First-principles data

| crystal | symmetry | case | functional | remark | result |
|---|---|---|---|---|---|
| ordered Ge₀.₁Si₀.₉ | I4̄m2, no. 119 | in the unit cell of SnSi₉ | r²SCAN | - | calculated minimum vertical band gap 0.795 eV |
| TaGeC₂ | P3m1, no. 156 | P3m1 chemical order, 38% hetero-pairs | LDA | - | E_form 0.34 eV per atom |
| ordered AlAs₀.₂₅P₀.₂₅Sb₀.₅ | Pm, no. 6 | at 4.5 GPa | CHGNet 0.3.0 (machine-learned potential) | - | average volume per atom 23.6 Å³ per atom |
| Mg₂CdCu₃O₆ | P3m1, no. 156 | - | optB88-vdW | - | net magnetic moment μ 0.10 Bohr magnetons per atom |
| ordered Sn₀.₅Ge₀.₅Si₂N₄ | Pm, no. 6 | - | revPBE | - | harmonic average of the effective mass of holes over crystal directions 1.214 m0 |
| Co₆ZrSiGe₅ | P6mm, no. 183 | - | WC | - | density of states within about 0.4 eV of the Fermi energy 0.693 states/eV per atom |
| HgHfNSb | P3m1, no. 156 | - | PET-MAD-S 1.6 (machine-learned potential) | - | E_form 0.15 eV per atom |
| BiAlO₃ | Pmm2, no. 25 | at 6 GPa | WC | doubtful | average volume per atom 11.4 Å³ per atom |
| CaMgGe | F4̄3m, no. 216 | biaxial ε∥ = -1%, (111) plane | SevenNet-0 (machine-learned potential) | - | average volume per atom 25.9 Å³ per atom |
| Pd2SeTe | P-6m2 | +1% biaxial strain in the (0001) plane | GGA-PBE | - | wavenumber of the lowest-lying optical phonon at the Brillouin zone centre (negative if imaginary) 67.78 1/cm |
| InGa2P3 | I-4m2 | - | GFN1-xTB (tight binding) | - | Hill-averaged shear modulus GH 35.78 GPa; E_Hill 92.08 GPa; elastic modulus C11 126.0 GPa; elastic modulus C12 32.77 GPa; elastic modulus C13 55.90 GPa; elastic modulus C33 106.0 GPa |
| NaAgH₂O₂ | P2₁2₁2, no. 18 | uniaxial strain ε = +3% along [100] | GGA-PBE | - | electron effective mass 1.58 m0 |
| Mg2Zn3O5 | Cm | -1% biaxial strain in the (001) plane | r²SCAN | doubtful | harmonic average of the effective mass of holes over crystal directions 0.845 m0 |
| W₂MoCrC₄ | Pmm2, no. 25 | -1.5% (001) biaxial strain, out-of-plane dimension fixed | MACE-MPA-0 (machine-learned potential) | - | strain energy 13.45 meV/atom; average in-plane normal stress (+ tensile, − compressive) -14.87 GPa |
| ordered Mg₀.₅Cd₀.₅F₂ | Cmmm, no. 65 | biaxial ε∥ = -0.5%, (001) plane | GGA-PBEsol | - | strain energy 0.452 meV/atom; average in-plane normal stress (+ tensile, − compressive) -0.703 GPa |
| GeSi₂O₆ | C222, no. 21 | biaxial ε∥ = -1%, (100) plane | GGA-PBEsol | - | average volume per atom 14.5 Å³ per atom |